First-principles data

Crystal & Space group & System & Functional & Remark & Result \\
\hline
ordered TiSe₀.₇₅Te₁.₂₅ & Cm & keeping the Mo₄Se₃Te₅ lattice & r2SCAN+rVV10 & - & density of states within about 0.4 eV of the Fermi level 0.546 states/eV per atom \\
VCrIr6 & P4/mmm & - & mTASK & - & density of states within about 0.2 eV of the Fermi level 0.658 states/eV per atom; spin polarisation near the Fermi level 31.40 %; largest spin moment on one atom 3.086 μB \\
CdI2-type hafnium(IV) sulfide & - & uniaxially strained by -1% along [0001] & vdW-DF-C09 & - & computed smallest direct gap 1.661 eV \\
Gd₄PSnTe₂ & Imma & C2/m ordered phase, 62% dissimilar pairs & DFT (PBEsol) & - & Poisson's ratio (Hill average) 0.252; longitudinal speed of sound in a polycrystal 3.829 km/s; transverse speed of sound in a polycrystal 2.205 km/s; elastic Debye temperature 240.9 K \\
BiF₆Tl & R3̄ & - & DFT (PBEsol) & doubtful: it relaxed to a cell whose proportions differ from the given one's by over 8% & computed band gap 2.35 eV \\
CoFe₂Pd & I4/mmm & - & WC & - & computed band gap 0.00 eV \\
Ag3VSSe3 & R3m & - & DFT (r2SCAN) & doubtful & mean electron mass 3.80 m_e \\
Lu₂O₅Se & Aem2 & - & DFT (PBEsol) & doubtful: it includes the strain energy of another functional's geometry & energy of formation -2.51 eV/atom \\